compound & space group & case & method & remark & work function φ [eV] & expt. \\
\hline
MoCrSi2 & P21 & (001) surface, 4.7 Å film & RPBE & doubtful & 3.82 & - \\
InNi$_2$Sb & Pmn2$_1$ & (1 0 0) slab, slab thickness = 5.8 Å & PBEsol & - & 4.60 & - \\
D023 Al$_3$Zr & - & (1 0 0) slab, slab thickness = 4.0 Å & PBEsol & - & 3.99 & Al3Zr (phase not stated): work function 3.31 eV (1400 K, approximate) \\
MgBaSi & P4/nmm & (1 0 0) slab, slab thickness = 11.5 Å & PBEsol & - & 3.00 & - \\
alpha-Ta2C & P-3m1 & (10-10) surface, 8.1 Å film & PBEsol & - & 3.23 & - \\
PdRuGdSi$_2$ & I$\bar{4}$m2 & (1 0 0) slab, slab thickness = 8.2 Å & r2SCAN & - & 4.06 & - \\
3R-NbS2 & R3m & sheet, 1 layer & LDA & - & 6.33 & - \\
AlFeF$_5$ & Immm & (1 0 0) slab, slab thickness = 9.0 Å & PBEsol & - & 4.35 & - \\
NiSi & Pmmn & (0 1 0) slab, slab thickness = 14.7 Å & LDA & - & 5.05 & NiSi (Pnma): work function 4.7 eV \\
ZrHfS$_3$Te & Cm & nanosheet, 3L & LDA & doubtful & 5.30 & - \\
HfTaSe4 & - & Bi substituting for Se (next to 2 Hf and 1 Ta) in a sheet, 12.5% Bi & PBE & doubtful & 4.85 & - \\
In & Im-3m & (111) surface, 7.7 Å film & PBE & - & 3.83 & In (tetragonal, I4/mmm): work function 4.12 eV \\
CsCl-type HgLa & Pm$\bar{3}$m & (1 1 0) slab, slab thickness = 8.3 Å & PBEsol & - & 2.38 & - \\
HfTiN & Cmmm & (010) surface, 15.0 Å film & r2SCAN+SOC & - & 3.62 & - \\
CoIr & C2/m & (0 0 1) slab, slab thickness = 8.6 Å & PBEsol & - & 5.26 & - \\
pyrite-type CoTe$_2$ & - & (1 1 0) slab, slab thickness = 4.4 Å & LDA & - & 4.86 & - \\
Ba2Ca5 & C2/m & (100) surface, 19.7 Å film & PBEsol & - & 2.64 & - \\
orthorhombic CrB & - & (0 0 1) slab, slab thickness = 10.1 Å & PBEsol & - & 4.81 & CrB (Cmcm): work function 3.03 eV (298 K) \\
NiCoB$_2$ & P2$_1$/m & (1 0 0) slab, slab thickness = 7.4 Å & PBEsol & - & 5.24 & - \\
WSiGe & Pmmn & (0 1 0) slab, slab thickness = 8.0 Å & PBE & - & 4.52 & - \\
MoTaTe$_3$Se & - & nanosheet & PBEsol & doubtful & 5.14 & - \\
Ga$_3$Ni$_2$ & P$\bar{3}$m1 & (0001) slab, slab thickness = 4.9 Å & PBEsol & - & 4.67 & - \\
rock salt TiN & - & (0 0 1) slab, slab thickness = 6.4 Å & PBEsol & - & 2.99 & TiN (Fm-3m): work function 4.7 eV \\
FeB-type TiSi & Pnma & (001) surface, 5.0 Å film & PBE & - & 4.31 & - \\
Ti$_2$BC & P2$_1$/m & (1 0 0) slab, slab thickness = 13.1 Å & r2SCAN+rVV10 & - & 3.23 & - \\
NiAl$_3$ & Pm$\bar{3}$m & (1 1 1) slab, slab thickness = 13.3 Å & PBE & - & 4.01 & - \\
HfPbNP & R3m & nanosheet, thickness 1 layer & PBEsol & doubtful & 4.86 & - \\
Cr & - & (001) film, about 10 Å thick, with Fe for the outermost Cr & PBEsol & doubtful & 4.46 & - \\
epsilon-TiH$_2$ & - & (1 0 1) slab, slab thickness = 12.6 Å & PBEsol & - & 4.24 & - \\
Zr2Zn & I4/mmm & (100) surface, 6.6 Å film & r2SCAN & - & 3.81 & - \\
NbC & P6$_3$/mmc & (10$\bar{1}$0) slab, slab thickness = 10.7 Å & PBEsol & - & 3.60 & NbC (Fm-3m): work function 4.02 eV (298 K) \\
CdSe & Fm$\bar{3}$m & (1 1 0) slab, slab thickness = 6.0 Å & PBE & - & 4.84 & - \\